DFT results

According to r2SCAN+SOC, orthorhombic Ga3Ir4ScLa2 (space group No. 21) has a density of states within about 0.4 eV of the Fermi level of 0.532 states/eV per atom.
In the lab, ZnCu2GeS4 (I-42m) shows a band gap of 2.25 eV (stannite, 300 K, direct). At the HSE06 hybrid DFT level, stannite ZnCu2GeS4 shows a theoretical widest gap near the Fermi level of 1.700 eV and a theoretical gap between filled and empty levels of 1.700 eV.
According to HSE06 hybrid DFT, orthorhombic La2STe2 (space group No. 36) has an energy of formation of -2.05 eV/atom.
At the HSE06 hybrid DFT level, tetragonal BeSr3N2O (110) (space group No. 123) (7.9 Å thin film) shows a theoretical band gap of 1.69 eV.
At the TASK level, a Si_C center in dolomite-type MgSrC2O6 (1 out of 8) shows a theoretical widest gap near the Fermi level of 6.350 eV and a theoretical gap between filled and empty levels of 6.350 eV.
At the HISS level, an Au_Pt center (6-fold site) in monoclinic Ga2Pt7Ba3 (space group No. 12) (1 out of 21) shows a density of states within about 0.4 eV of the Fermi level of 0.288 states/eV per atom.
According to DFT (PBEsol), the (001) surface of RhSb (space group Pnma) (9.5 Å film) has a work function of 4.69 eV.
According to DFT (PBEsol), orthorhombic Co2N (100) (space group No. 58) (4.2 Å thin film) has a surface energy of 2.26 J/m2.
Experimentally, Cu2O (Pn-3m) has an ionisation energy of 5.15 eV (photoemission threshold). At the HSE12s level, orthorhombic Cu2O (100) (space group No. 63) (7.4 Å thin film) shows an ionization energy of 6.34 eV.
According to r2SCAN meta-GGA, double perovskite NiMnIn2O6 (010) (10.6 Å thin film) has an electron affinity of 4.92 eV.
According to PET-OMAD-S (machine-learned potential), SnZnO2 (space group P-1) has a volume of 14.9 Å³/atom.
According to DFT (PBEsol), C15 Cr2Nb (space group No. 227) has a density of states within about 0.4 eV of the Fermi level of 1.131 states/eV per atom.
At the HSE06 hybrid DFT level, tetragonal ScLa4Mg3 (space group No. 123) shows a theoretical band gap of 0.00 eV.
According to DFT-LDA, TlO3Cl (space group R3m) has a volume of 15.0 Å³/atom.
According to HSE06 hybrid DFT, monoclinic Zn3Mg3S5Se (space group No. 8) has a shortest distance between two atoms of 2.348 Å.
At the r2SCAN+D3(BJ) level, a Hf_Zr center (4-fold site) in tetragonal Zr3Ge2 (space group No. 127) (1 out of 18) shows a density of states within about 0.4 eV of the Fermi level of 0.669 states/eV per atom.
According to vdW-DF-C09, a neutral Pt vacancy (site 1 of 3) in Pt5Cu (space group Cmmm) (36-atom cell, Pt-rich) (remark: doubtful: it includes the strain energy of another functional's geometry) has a defect formation energy of 2.01 eV.
According to DFT (PBEsol), a Ga_Al center (7-fold site) in orthorhombic Al5Zn2Sr (space group No. 71) (1 out of 20) has a density of states within about 0.4 eV of the Fermi level of 0.294 states/eV per atom.
At the DFT (PBEsol) level, tetragonal Ni2CeSi2 (100) (space group No. 139) (4.0 Å thin film) shows a density of states within about 0.2 eV of the Fermi level of 1.830 states/eV per atom.
At the HSE06+D3(BJ) level, an isolated sheet of triclinic Bi2BaF12 (space group No. 2) (number of layers: 2) shows an ionization energy of 12.26 eV.
According to HSE06 hybrid DFT, tetragonal SnCd2SiP4 (space group No. 82) has a theoretical smallest direct gap of 1.972 eV.
At the r2SCAN+D3(BJ) level, orthorhombic ZnBaO2 (110) (space group No. 33) (9.6 Å thin film) shows a surface energy of 0.84 J/m2.
According to r2SCAN+rVV10+SOC, the (11-20) surface of HfTi3As2P2 (space group P3m1) (8.9 Å film) (remark: doubtful: it includes the strain energy of another functional's geometry) has a surface energy of 1.96 J/m2.
At the DFT-LDA level, a neutral V-on-Cr antisite in V5Cr (space group Cmmm) (24-atom cell, Cr-rich) (remark: doubtful: it includes the strain energy of another functional's geometry) shows a defect formation energy of 0.04 eV.
At the M08-SO level, a Sb_P^0 center in orthorhombic Ga6P2As3Sb (space group No. 25) (24-atom host supercell) shows a theoretical widest gap near the Fermi level of 2.809 eV and a theoretical gap between filled and empty levels of 2.809 eV.
According to r2SCAN-L, monoclinic GaIn3As2Sb2 (100) (space group No. 12) (20.1 Å thin film) has a density of states within about 0.2 eV of the Fermi level of 0.517 states/eV per atom.
According to r2SCAN meta-GGA, a Te_As center (site 6 of 8) in trigonal ordered Ga0.75Al0.25As (space group No. 156) (1 out of 24) (remark: doubtful) has a substitution energy of 1.20 eV.
According to DFT (PBEsol), orthorhombic NbTiSi4 (110) (space group No. 22) (4.1 Å thin film) has a density of states within about 0.2 eV of the Fermi level of 0.747 states/eV per atom.
According to PET-OMat-S (machine-learned potential), a neutral Sb-on-Sc antisite in SrScSb (space group I4/mmm) (30-atom cell, from the pure elements) has a defect formation energy of -0.17 eV.
According to r2SCAN+D3(BJ), tetragonal GaIn4As2Sb3 (100) (space group No. 119) (4.4 Å thin film) (remark: doubtful: it includes the strain energy of another functional's geometry) has a surface energy of 0.50 J/m2.
At the DFT-LDA level, tetragonal Al3Co4Fe (space group No. 123) shows a density of states within about 0.4 eV of the Fermi level of 0.583 states/eV per atom, a spin polarisation near the Fermi level of -16.75 % and a largest spin moment on one atom of 2.696 μB.
According to HSE06 hybrid DFT, a Ga_Sn center in tetragonal SnNi4Sr2As3 (space group No. 115) (1 out of 4) has a substitution energy of -0.40 eV.